Computed values

When polar orthorhombic (Pca21) Hf0.5Zr0.5O2 with Sr on 6.25% of the cation sites and compensating vacancies on 3.12% of the O sites (clamped to the polar phase's (111) plane at 0% biaxial strain, in its own lowest orientation, one quasi-random Hf15Zr15Sr2O62 cell) is calculated with HSE06 on r2SCAN+rVV10 geometries (remark: not checked against measurements), the calculated band-gap energy (counting any defect levels) is 5.12 eV.
When layered hexagonal (held flat) AlN with Mg on 25% of the cation sites and Zr on 25% of the cation sites, with the dopants confined to every second basal plane (stress-free, Al24Mg12Zr12N48 cell) is calculated with r²SCAN (remark: the same calculation in HSE06 missed its lab check), the calculated band-gap energy (counting any defect levels) is 2.02 eV.